{"compound": "tetragonal Zr2NiAl8", "space_group": "P4/mmm, tetragonal", "method": "r2SCAN", "enthalpy of formation [eV atom⁻¹]": -0.51}
{"compound": "Sr2GdMoO6", "space_group": "P21/c", "method": "r2SCAN", "crystallographic density Dx [g/cc]": 6.16, "formation energy with respect to competing phases [meV per atom]": 20, "energy of cohesion [eV atom⁻¹]": 6.03}
{"compound": "triclinic BaGa2GeSe6", "space_group": "P1, triclinic", "method": "r2SCAN+rVV10", "total magnetic moment per atom [μB/atom]": 0.00}
{"compound": "ZrTiAl", "space_group": "P63/mmc", "method": "r2SCAN", "largest atomic magnetic moment [μB]": 1.36, "μ_0M_s [T]": 0.16, "absolute value of the spin polarization at EF [%]": 20, "FM stabilisation energy against the most favourable competing order [meV per magnetic atom]": 10}
{"compound": "tetragonal BaZn11 (2 1 0)", "space_group": "I4_1/amd, tetragonal", "method": "r2SCAN", "surface energy [J m-2]": 0.96}
{"compound": "γ′-Ni3Al (2 2 1)", "method": "r2SCAN", "surface energy [J m-2]": 2.38}
{"compound": "BaLaPd2Sb2", "space_group": "P-3m1", "method": "r2SCAN+rVV10", "compression modulus [GPa]": 71}
{"compound": "Pb2Se5", "space_group": "P1", "method": "HSE06 with spin-orbit coupling", "offset of the lowest direct bandgap above the fundamental bandgap (HSE06 hybrid functional with spin–orbit interaction) [eV]": 0.23, "Eg(HSE06) − Eg(HSE06+SOC) [eV]": 0.11}
{"compound": "Pb15CrTe16", "space_group": "Im-3m", "method": "HSE06", "atomic volume [A^3/atom]": 34.0}
{"compound": "cubic V6GaSi", "space_group": "Pm-3, cubic", "method": "r2SCAN", "calculated bandgap [eV]": 0.00}
{"compound": "tetragonal Al4C2SeS", "space_group": "I-4, tetragonal", "method": "r2SCAN", "atomic volume [A^3/atom]": 15.8}
{"compound": "CaLa2Sb2", "space_group": "I4/mmm", "method": "r2SCAN+rVV10", "enthalpy of formation [eV atom⁻¹]": -1.24}
{"compound": "CdZnS2", "space_group": "P-4m2", "method": "r2SCAN+U, scaled to measurement", "r²SCAN+U emission energy Eem of Mn²⁺ [eV]": 2.23}
{"compound": "tetragonal CuHg2GaS4", "space_group": "I-42m, tetragonal", "system": "without spin polarization", "method": "HSE06", "calculated smallest direct band-gap energy Eg,dir [eV]": 1.11, "crystallographic density Dx [g/cc]": 6.18}
{"compound": "cubic ScRh2Tl (1 1 0)", "space_group": "Fm-3m, cubic", "method": "r2SCAN", "surface energy [J m-2]": 1.41}
{"compound": "hexagonal La3BeScS7", "space_group": "P6_3, hexagonal", "method": "HSE06", "calculated smallest direct band-gap energy Eg,dir [eV]": 2.04, "calculated Eg^SOC [eV]": 1.95, "crystallographic density Dx [g/cc]": 4.18, "formation energy with respect to competing phases [meV per atom]": 59}
{"compound": "ScTaGe", "space_group": "I4/mmm", "system": "(001) surface, slab: large", "method": "RPBE", "DFT-RPBE adsorption energy E_ads of O [eV]": -1.092}
{"compound": "alpha-TiAu", "method": "r2SCAN", "compression modulus [GPa]": 156}
{"compound": "monoclinic CaGaH5", "space_group": "P2_1, monoclinic", "method": "r2SCAN", "atomic volume [A^3/atom]": 13.2}
{"compound": "rhombohedral Ag24S8BrF7 (10-11)", "space_group": "R3, rhombohedral", "method": "r2SCAN", "remark": "perhaps lowered by a distortion", "surface energy [J m-2]": 0.29}
{"compound": "Na8SnSb4", "space_group": "Fd-3m", "system": "(111) surface", "method": "the study of adsorption in HSE06 (starting from r2SCAN+rVV10's structures)", "E_ads of CO (HSE06) [eV]": -0.14}
{"compound": "tetragonal Mg5SeS4", "space_group": "I4/mmm, tetragonal", "method": "a calculation of effective masses (r2SCAN on HSE06's structure, without spin-orbit coupling)", "energy of the lowest opposite-spin conduction state above the conduction band minimum [eV]": 0.00, "energy separation to the next conduction band at the CBM [eV]": 0.59, "smallest energy separation to the next band among states near the valence band maximum [eV]": 0.00, "lowest hole effective mass in any crystal direction [m0]": 0.95, "hole effective mass in the heaviest direction [m0]": 1.26, "abs(Ev↑ − Ev↓) [eV]": 0.00}
{"compound": "defect chalcopyrite HgAl2Te4", "method": "HSE06", "calculated smallest direct band-gap energy Eg,dir [eV]": 1.96, "calculated Eg^SOC [eV]": 1.67}
{"compound": "tetragonal Ti5Al3", "space_group": "I4/mcm, tetragonal", "method": "r2SCAN", "enthalpy of formation [eV atom⁻¹]": -0.33}
{"compound": "cubic Co10AlB3", "space_group": "Fm-3m, cubic", "method": "r2SCAN", "atomic volume [A^3/atom]": 9.9}
{"compound": "rocksalt ScBi", "method": "r2SCAN", "crystallographic density Dx [g/cc]": 7.77, "formation energy with respect to competing phases [meV per atom]": 10, "energy of cohesion [eV atom⁻¹]": 4.00, "total density of states (TDOS) at EF [per eV per atom]": 0.15}
{"compound": "tetragonal Ti2CrPd", "space_group": "P4/mmm, tetragonal", "method": "r2SCAN", "compression modulus [GPa]": 150}
{"compound": "triclinic CsSnTeSe2", "space_group": "P-1, triclinic", "method": "HSE06", "calculated smallest direct band-gap energy Eg,dir [eV]": 1.71, "calculated Eg^SOC [eV]": 1.34}
{"compound": "hexagonal YNiZn", "space_group": "P-62m, hexagonal", "method": "r2SCAN", "total magnetic moment per atom [μB/atom]": 0.00}
{"compound": "orthorhombic RbNa2Bi", "space_group": "Pmmn, orthorhombic", "method": "r2SCAN+rVV10", "atomic volume [A^3/atom]": 37.2}
{"compound": "orthorhombic Ca3PtSb2", "space_group": "Pnma, orthorhombic", "method": "HSE06", "calculated bandgap [eV]": 0.34}
{"compound": "PbY4N3", "space_group": "P63/mmc", "system": "(10-12) surface", "method": "r2SCAN", "surface energy [J m-2]": 1.40}